DFT (r2SCAN) run on Gd3Lu5O12 in P1, #1 finished: calculated band gap = 3.9 eV